When hexagonal BeLiAs (P6_3/mmc) is calculated with PET-MAD-S 1.6 (machine-learned potential) (remark: without LO-TO splitting), the top optical phonon is 617 cm-1.
We ran PBE+D3(BJ) on trigonal ordered MoSe0.5Te1.5 (P3m1) (biaxially strained by -0.75% in the (0001) plane) and found that its lattice constant a is 3.414 Å, its lattice constant c is 13.49 Å, its density is 7.972 g/cm³, its mean distance to the nearest neighbour is 2.653 Å, its shortest distance from Se to its first shell of neighbours is 2.546 Å and its longest distance from Se to its first shell of neighbours is 2.546 Å.
We ran r²SCAN on Hg2SSe (P3m1) (+2% uniaxial strain along [0001], other dimensions held) and found that its energy relative to the unstrained cell is 2.835 meV/atom and its uniaxial stress, positive in tension is 1.651 GPa.
When tetragonal Ag4CsSe3 (P4/mmm) is calculated with LDA, the energy of formation is -0.30 eV/atom.
We ran PBE on monoclinic Sc3GaZn2O8 (Cm) and found that its energy of formation is -2.58 eV/atom.
When Ge9C (R3m) is calculated with PET-MAD-S 1.6 (machine-learned potential), the bulk modulus is 74 GPa.
We ran r²SCAN on tetragonal BiMgK (P4/nmm) (remark: without LO-TO splitting) and found that its top optical phonon is 253 cm-1.
We ran HSE06 on BaHI (P4/nmm) (+1.12% shear strain between [100] and [001]) and found that its calculated smallest direct gap is 3.824 eV.